Simulation summary

* OH/H-terminated Si(100)-(2×1) (one of each per dimer, all OH on the same side of the dimer row), reaction O-H* + O-Ta(NMe2)4* → (O)2Ta(NMe2)3* + HNMe2 (later ligand exchange; following O-H* + Ta(NMe2)5 → O-Ta(NMe2)4* + HNMe2; the grafted Ta is bonded to one O of the surface), cell area 1.18 nm²: r2SCAN+rVV10 ZPE correction to the forward activation energy 0.04 eV